Computed values

Formula  Case  Functional  Remark  Result
amorphous gallium zinc oxide with an atomic Ga:Zn ratio of 1:2  O atom (bonded to 1 Ga and 3 Zn; 3.50 Å from the defect) at an O vacancy holding two H (charge +2; as one H on metal and a hydroxyl; the missing O was bonded to 1 Ga and 3 Zn; nearest metals Ga at 1.7 Å, Zn at 2.3 Å, Zn at 2.8 Å, Zn at 3.0 Å and Zn at 3.4 Å)  LAK on r2SCAN geometries  such values missed their lab check; a learned potential made the glass  ¹⁷O quadrupole coupling constant (C_Q) -1.63 MHz
amorphous In-Ga-Zn-O (In:Ga:Zn = 2:1:3)  O atom (bonded to 3 In and 1 Zn at 1.97 to 2.25 Å), quenched structure 4, no defects  LAK on r2SCAN geometries  such values missed their lab check; a learned potential made the glass  ¹⁷O quadrupole coupling constant (C_Q) -2.26 MHz
amorphous In-Ga-Zn-O (In:Ga:Zn = 4:2:3)  O atom (bonded to 4 In; 3.80 Å from the defect) at an O vacancy with one H 3.5 Å away (charge -1; as H on metal; the missing O was bonded to 3 In and 1 Zn; the metals nearest to the vacant site are In at 1.9 Å, In at 2.2 Å, In at 2.2 Å, In at 2.4 Å and Zn at 2.9 Å)  r²SCAN  such values missed their lab check; a learned potential made the glass; it may ionize in a larger cell; metals trap two of the electrons, and in HSE06 such forms are almost never as stable as charge +1  ¹⁷O quadrupole coupling constant (C_Q) 1.76 MHz; asymmetry parameter of the nuclear quadrupole interaction 0.36
amorphous In-Ga-Zn-O (In:Ga:Zn = 5:1:3)  O atom (bonded to 3 In and 1 Zn; 2.53 Å from the defect) at an O vacancy holding two H (charge +2; as one H on metal and a hydroxyl; the missing O was bonded to 2 In and 2 Zn; nearest metals In at 1.9 Å, Zn at 2.1 Å, Zn at 2.2 Å, In at 2.6 Å and Zn at 3.7 Å)  LAK on r2SCAN geometries  such values missed their lab check; a learned potential made the glass  ¹⁷O quadrupole coupling constant (C_Q) -1.94 MHz
amorphous gallium zinc oxide with an atomic Ga:Zn ratio of 2:1  O atom (bonded to 3 Ga; to 3 Ga and 1 Zn without the defect; 2.96 Å from the defect) at interstitial H (charge +1; as a hydroxyl; nearest metals Ga at 2.3 Å, Ga at 2.4 Å, Ga at 2.6 Å, Ga at 3.3 Å and Ga at 3.3 Å)  LAK on r2SCAN geometries  such values missed their lab check; a learned potential made the glass  ¹⁷O quadrupole coupling constant (C_Q) 5.02 MHz
amorphous indium gallium oxide with an atomic In:Ga ratio of 1:2  O atom (bonded to 2 In and 1 Ga; 2.82 Å from the defect) at an O vacancy (charge 0; the missing O was bonded to 1 In and 2 Ga; nearest metals In at 1.7 Å, Ga at 1.8 Å, Ga at 2.8 Å, Ga at 3.1 Å and In at 3.3 Å)  LAK on r2SCAN geometries  such values missed their lab check; a learned potential made the glass; includes a lasting rearrangement of the glass  ¹⁷O quadrupole coupling constant (C_Q) 5.91 MHz
amorphous In-Ga-Zn-O (In:Ga:Zn = 1:3:6)  O atom (bonded to 2 In and 2 Zn; 3.19 Å from the defect) at an O vacancy with one H 2.4 Å away (charge -1; as H on metal; the missing O was bonded to 2 In, 1 Ga and 1 Zn; the metals nearest to the vacant site are In at 1.7 Å, Ga at 1.9 Å, Zn at 2.3 Å, In at 2.6 Å and Zn at 3.4 Å)  LAK on r2SCAN geometries  such values missed their lab check; a learned potential made the glass; it may ionize in a larger cell; metals trap two of the electrons, and in HSE06 such forms are almost never as stable as charge +1  ¹⁷O quadrupole coupling constant (C_Q) -1.21 MHz
amorphous indium zinc oxide with an atomic In:Zn ratio of 1:5  O atom (bonded to 2 In and 2 Zn at 1.90 to 2.18 Å), quenched structure 5, no defects  r2SCAN with semicore states  such values missed their lab check; a learned potential made the glass  ¹⁷O quadrupole coupling constant (C_Q) -2.54 MHz
amorphous In-Ga-Zn-O (In:Ga:Zn = 2:3:1)  O atom (bonded to 2 In, 1 Ga and 1 Zn; 2.94 Å from the defect) at interstitial H (charge +1; as a hydroxyl; nearest metals Ga at 2.3 Å, Ga at 2.6 Å, In at 2.6 Å, In at 3.0 Å and Ga at 3.0 Å)  r²SCAN  such values missed their lab check; a learned potential made the glass  ¹⁷O quadrupole coupling constant (C_Q) -2.29 MHz; asymmetry parameter of the nuclear quadrupole interaction 0.83
a-InGaZnO₄ (cooling rate 270 K/ps)  O atom (bonded to 3 Ga; 3.20 Å from the defect) at interstitial H (charge +1; as a hydroxyl; nearest metals Zn at 2.3 Å, Zn at 2.6 Å, In at 2.7 Å, Ga at 2.7 Å and Zn at 2.7 Å)  HSE06 on r2SCAN geometries  such values missed their lab check; a learned potential made the glass  ¹⁷O quadrupole coupling constant (C_Q) 4.19 MHz
amorphous Ga₂O₃ (a-Ga₂O₃)  O atom (bonded to 3 Ga at 1.85 to 1.89 Å) (the lower in coupling of 2 such), quenched structure 7, no defects  LAK on r2SCAN geometries  such values missed their lab check; a learned potential made the glass  ¹⁷O quadrupole coupling constant (C_Q) 5.15 MHz
amorphous In-Ga-Zn-O (In:Ga:Zn = 3:2:1)  O atom (bonded to 2 Ga and 1 Zn at 1.83 to 1.94 Å), quenched structure 5, no defects  r2SCAN with semicore states  such values missed their lab check; a learned potential made the glass  ¹⁷O quadrupole coupling constant (C_Q) 5.75 MHz